First-principles data

According to r2SCAN, InIrTi2 (#123) has a mean spins with what they induce (Ti) of 0.67 μB.

According to r2SCAN+U+rVV10, MnSr2O3Br (#129) has a sunlight absorbed by an opaque piece of 88 %, a daylight through a 10 nm film of 88 %, a width of hyperbolic range of 0.00 eV and a mean interband ε2 from 800 to 2500 nm of 2.0.

At the r2SCAN level, CaLaInAl (F-43m) shows an absorption of a small sphere in water (400 to 700 nm) of 15 μm²/μm³ and an absorption of a small sphere in water (700 to 1350 nm) of 5.1 μm²/μm³.

According to r2SCAN, SnAl2AgBa (#107) has an interband ε2 (3 eV) of 17 and an interband ε2 (5 eV) of 5.2.